{"formula": "amorphous SiO2 with a methylated surface, used as a model of SiOCH, having 2.8 Si-CH3 and 1.4 OH per square nanometer", "case": "H2 adsorbed on a full inhibitor layer of pivalic acid (bound by tBuCOOH + OH* → C5H9O2* + H2O; 0.7 per nm²), surface cell area 1.45 nm²", "xc": "r2SCAN+rVV10", "remark": "one patch of a glass that a learned potential made; the slab may have a lower form", "adsorption-induced change in cell dipole moment, positive with the positive end outward [e Å]": -0.01, "zero-point correction to the adsorption energy, ΔE_ZPE [eV]": 0.04, "harmonic adsorption entropy at 250 °C and 1 bar [J/(mol K)]": -57}
{"formula": "amorphous Si3N4 film surface with NH2 and NH site densities of 4.3 and 4.3 nm⁻², respectively", "case": "hexanethiol adsorbed, surface cell area 1.16 nm²", "xc": "r2SCAN+rVV10", "remark": "one patch of a glass that a learned potential made; the slab has a lower form", "adsorption-induced change in cell dipole moment, positive with the positive end outward [e Å]": -0.05, "zero-point correction to the adsorption energy, ΔE_ZPE [eV]": 0.03, "harmonic adsorption entropy at 250 °C and 1 bar [J/(mol K)]": -187}
{"formula": "amorphous Al2O3 surface with 7.2 F atoms per nm²", "case": "RuO4 adsorbed, surface cell area 1.11 nm²", "xc": "r2SCAN+rVV10", "remark": "one patch of a glass that a learned potential made; the slab has a lower form", "adsorption-induced change in cell dipole moment, positive with the positive end outward [e Å]": 0.45, "zero-point correction to the adsorption energy, ΔE_ZPE [eV]": 0.03, "harmonic adsorption entropy at 250 °C and 1 bar [J/(mol K)]": -153}